Calculated properties

CuPdHf$_4$ (Cmmm)
functional: r²SCAN
E$_{form}$: -0.34 eV/atom

IrRh$_3$ (P6$_3$/mmc)
functional: MACE-MPA-0 (machine-learned potential)
E$_{form}$: 0.04 eV/atom

SiGeSe$_2$S$_2$ (P1), superlattice period 1 + 1
functional: PET-MAD-S 1.6+D3(BJ) (machine-learned potential)
E$_{form}$: -0.53 eV/atom

Cu$_2$RbCl$_2$I (P2$_1$/m)
functional: GGA-PBEsol
E$_{form}$: -0.94 eV/atom

AuAgSr$_2$Ba$_2$O$_4$F$_2$ (C2/m), superlattice period 4 + 4
functional: r²SCAN
E$_{form}$: -2.52 eV/atom

Zn2Pb2PBi2Sb (P1)
functional: PET-OMat-S (machine-learned potential)
E$_{form}$: 0.09 eV/atom

Al$_2$Cu$_2$Ni$_2$ZrHf (P3m1), superlattice period 1 + 1
functional: r2SCAN+rVV10
E$_{form}$: -0.52 eV/atom

Pd$_2$CaGeSi (P4/nmm)
functional: MACE-MPA-0 (machine-learned potential)
E$_{form}$: -0.73 eV/atom

Fe2NiGa (F-43m)
functional: MS-PBEl
E$_{form}$: -0.26 eV/atom

Ge$_2$SnPbC$_2$ (Pmm2), superlattice period 2 + 2
functional: r²SCAN
remark: doubtful: it includes the strain energy of another functional's geometry
E$_{form}$: 0.83 eV/atom

AlScZr (P3m1), superlattice period 4 + 4
functional: GGA-PBEsol
E$_{form}$: -0.35 eV/atom

A15 Nb$_3$Te
functional: PET-OMAD-S (machine-learned potential)
E$_{form}$: -0.23 eV/atom

rock-salt ScN (Fm-3m)
functional: revTPSS
E$_{form}$: -2.01 eV/atom
experimental value: formation enthalpy -75 kcal/mol, or -1.63 eV/atom (298 K)

Cu$_2$LaCaSi$_4$ (Amm2)
functional: WC
remark: doubtful: it includes the strain energy of another functional's geometry
E$_{form}$: -0.53 eV/atom

Sr2Ag4ZnGe3 (P-4m2)
functional: PET-OMAD-S (machine-learned potential)
E$_{form}$: -0.31 eV/atom

K2ZrTiO6 (Cm), 1 + 1 superlattice
functional: GGA-PBEsol
E$_{form}$: -2.46 eV/atom

Cr2CoB2 (Immm)
functional: r²SCAN
E$_{form}$: -0.24 eV/atom

Ga$_2$Mn$_2$Se$_5$, two-dimensional (2D) nanosheet
functional: r2SCAN+rVV10
remark: not the ground state
E$_{form}$: -0.77 eV/atom

BiK$_2$SbS$_2$Te$_2$ (P2$_1$/m), superlattice period 2 + 2
functional: LDA
remark: doubtful: it includes the strain energy of another functional's geometry
E$_{form}$: -0.69 eV/atom

BaPtRuGe2 (I-4m2)
functional: SevenNet-0 (machine-learned potential)
E$_{form}$: -0.65 eV/atom

In$_2$AuCuPd$_6$ (C2), superlattice period 1 + 1
functional: r2SCAN-L
remark: doubtful: it includes the strain energy of another functional's geometry
E$_{form}$: -0.35 eV/atom

Cd$_2$Pd$_3$Ni$_3$ (P$\bar{6}$m2), superlattice period 1 + 1
functional: MACE-MPA-0 (machine-learned potential)
E$_{form}$: -0.05 eV/atom

Cu$_4$PbCaO$_6$ (P2$_1$/m), superlattice period 2 + 2
functional: LAK
remark: doubtful: it includes the strain energy of another functional's geometry
E$_{form}$: -1.30 eV/atom

InHSe (P$\bar{1}$)
functional: RPA@r2SCAN
E$_{form}$: -0.40 eV/atom

GaHf$_2$B (R3m)
functional: HSE06
E$_{form}$: -0.47 eV/atom

AlCrV$_2$ (P4$_2$/mmc)
functional: PET-OMat-S (machine-learned potential)
E$_{form}$: -0.12 eV/atom

Pd$_6$SeS (Amm2), superlattice period 1 + 1
functional: LDA
remark: doubtful: it includes the strain energy of another functional's geometry
E$_{form}$: -0.19 eV/atom

NbIr3 (Pm-3m)
functional: r²SCAN
E$_{form}$: -0.69 eV/atom

CsNaZn2As2 (P4mm)
functional: r²SCAN
E$_{form}$: -0.52 eV/atom

AgCuAuI4 (I-4)
functional: HSE06
remark: doubtful: it includes the strain energy of another functional's geometry
E$_{form}$: -0.26 eV/atom

ZnCoPd6 (P-3m1), 2 + 2 superlattice
functional: optPBE-vdW
remark: doubtful: it includes the strain energy of another functional's geometry
E$_{form}$: -0.09 eV/atom

ordered ZrIn0.5Ga0.5 (Cmmm)
functional: r2SCAN+rVV10
remark: doubtful: it includes the strain energy of another functional's geometry
E$_{form}$: -0.48 eV/atom